Calculated properties

OH-terminated α-cristobalite SiO2(101) with 4.9 OH nm⁻² as single silanols, reaction O-SiH2Me* + H2O → O-SiHMe(OH)* + H2 (co-reactant's ligand exchange; following O-H* + SiH3Me → O-SiH2Me* + H2; the grafted Si is bonded to one O of the surface), 1.63 nm² supercell
functional: transition-state theory on HSE06-D3(BJ)//r2SCAN+rVV10 with a CCSD(T) cluster correction
remark: r2SCAN+rVV10 missed its lab check on barriers
log10 of the rate constant of crossing the barrier in s⁻¹ (from the adsorbed state, 300 °C): -2.9
log10 of the rate constant of crossing the barrier in s⁻¹ (from the adsorbed state, 400 °C): -1.0